Q: What does HISS give for In₂VO₅ [No. 63]?
A: The total magnetic moment per atom is 0.1 μB per atom.

Q: What does PBEsol+DMFT give for RhNiGe [No. 216]?
A: The largest paramagnetic-state d-shell local moment at long times is 0.065 μB, the largest equal-time local magnetic moment of any d shell is 1.167 μB and the mass enhancement factor is 1.294.

Q: What does r²SCAN give for Pb substituting for Al in Ti5NbAl2C4 [P-3m1] (25% Pb)?
A: The unit cell dimension a is 3.114 Å, the unit-cell edge length c is 18.73 Å, the ⟨d⟩ from the doped site to its 12 NNs is 3.068 Å and the per-atom volume change ΔV/V0 is 1.980 %.

Q: What does HSE give for a neutral interstitial Cu atom in FrRuF₆ [No. 166] (supercell size: 24 atoms, reference: pure elements)?
A: The defect formation energy is -0.5 eV.

Q: What does SevenNet-0 (machine-learned potential) give for a (100) slab of ThCrS₃ [No. 62] (3.5 Å slab) (remark: not the ground state)?
A: The surface formation energy is 0.5 J m⁻².

Task: estimate the MGGAC result for I at the S position (8-fold site) in cerium disulfide [No. 129] (1-in-16 replacement).
Answer: mean density of states in a window of roughly ±0.4 eV centred on EF 0.462 states/eV per atom, spin polarisation near the Fermi level 47.73 % and largest single-site spin moment (m_max) 0.849 μB

Task: estimate the GGA-PBEsol result for the (100) surface of TiCo3 [I4/mmm] (7.1 Å film).
Answer: mean density of states in a window of roughly ±0.2 eV centred on EF 1.364 states/eV per atom, spin polarisation near the Fermi level -56.95 % and largest single-site spin moment (m_max) 1.649 μB

Q: What does r²SCAN give for a 2D form of NiV₂F₁₂ [No. 2] (number of layers: 2)?
A: The EA is 7.0 eV.

Q: What does DFT-LDA give for the (10-10) surface of PdNi5 [P-3m1] (6.6 Å film) (remark: doubtful: it includes the strain energy of another functional's geometry)?
A: The surface formation energy is 2.5 J m⁻².

Q: What does PET-OMat-S (machine-learned potential) give for ordered Sc₂AgZn₀.₇₅Cd₀.₂₅ [No. 42]?
A: The ΔHf is -0.3 eV per atom.

Q: What does HSE give for Cs2TaBr4I2 [I4/mmm] (remark: doubtful: a missing or small moment may come from starting with too little spin, or none)?
A: The calculated VBM–CBM gap is 0.0 eV.

Task: estimate the r²SCAN result for Li substituting for Sn in Ag2SnTiS4 [Pmn21] (1 in 4).
Answer: substitution energy -1.4 eV

Task: estimate the GGA-PBEsol result for a neutral P-on-As antisite defect in InBPAs [No. 25] (simulation box of 32 atoms).
Answer: mean density of states in a window of roughly ±0.4 eV centred on EF 0.136 states/eV per atom

Task: estimate the BEEF-vdW result for a (112̄0) slab of SrNiH₆ [No. 166] (4.7 Å slab).
Answer: EA 3.2 eV

Task: estimate the r²SCAN result for a neutral Ni-on-Cu antisite defect (next to 8 Cu and 4 Ni) in Co₂Ni₃Cu₂ [No. 107] (supercell size: 35 atoms, reference: pure elements).
Answer: defect formation energy 0.1 eV

Q: What does r²SCAN give for a neutral S monovacancy (site 6 of 6) in CdZn₂S₃ [No. 8] (supercell size: 36 atoms, reference: pure elements)?
A: The defect formation energy is 2.4 eV.

Task: estimate the HSE12s result for a 2D form of LaH₂Cl.
Answer: calculated widest DOS gap near the Fermi level EF 3.168 eV and calculated energy gap between occupied and unoccupied states 3.168 eV

Task: estimate the rMS-RPBEl result for RhPt₆Au [No. 123].
Answer: mean density of states in a window of roughly ±0.4 eV centred on EF 1.443 states/eV per atom

Q: What does mTASK give for a neutral Ag monovacancy (site 1 of 2) in RbAgBr₃ [No. 87] (simulation box of 30 atoms)?
A: The mean density of states in a window of roughly ±0.4 eV centred on EF is 0.261 states/eV per atom.

Task: estimate the DFT-LDA result for a (010) slab of Ba₂SrSn₂Sb₄ [No. 12] (10.7 Å slab).
Answer: ionisation energy 3.1 eV

Q: What does GGA-PBEsol give for Pd₄Au₇ [No. 2]?
A: The mean density of states in a window of roughly ±0.4 eV centred on EF is 0.485 states/eV per atom.

Q: What does GGA-PBEsol give for vanadium at the Mo position in cesium scandium molybdate [No. 164] (1-in-6 replacement) (remark: doubtful: the cell's symmetry or starting geometry may have kept it from a lower structure)?
A: The calculated widest DOS gap near the Fermi level EF is 3.437 eV and the calculated energy gap between occupied and unoccupied states is 0.000 eV.

Task: estimate the DFT-LDA result for La at the Y position (site 2 of 2) in CaY₂ZrO₆ [No. 146] (1-in-8 replacement).
Answer: substitution energy 0.5 eV

Q: What does r²SCAN give for Ga at the Cu position in CuCr₂Te₄ [No. 141] (1-in-4 replacement)?
A: The substitution energy is -0.4 eV.